First-principles data

RPBE//rev-vdW-DF2 predicts that the surface reaction SiCl(ads) → Cl(ads) + Si(ads) on Ru(0001) (remark: not checked against measurements) has a reaction energy with each species adsorbed separately of 0.06 eV.
RPBE//rev-vdW-DF2 predicts that the decomposition of surface-bound CHCHCCH to surface-bound CHCCHC and hydrogen adatom on Cu(111) (remark: not checked against measurements) has a reaction energy with each species adsorbed separately of 1.10 eV.
optB88-vdW//r2SCAN+rVV10 gives the reaction [C5H7O2]* + Ru(EtCp)2 → EtCp* + [C5H7O2]Ru(EtCp)* (Ru(EtCp)2 = bis(ethylcyclopentadienyl)ruthenium) at a full inhibitor layer of acetylacetone (enol) (bound by Hacac + OH* → C5H7O2* + H2O; 2.8 per nm²) on Cu2O(100) with 5.6 bridging OH/nm² (model of native copper oxide) (slab cell with a surface area of 1.43 nm²) (remark: not checked against measurements) a reaction energy from the separated reactants to the adsorbed products of 1.62 eV.
RPBE//rev-vdW-DF2 gives the reaction Al(CH3CH(CH2)CH3)2(CH3CH(CH3)O)* → Al(CH3CH(CH2)CH3)2* + CH3CH(CH3)O* on Al-terminated Al3Ti(110) (remark: this method puts whole depositions too far uphill) a reaction energy with each species adsorbed separately of -0.09 eV.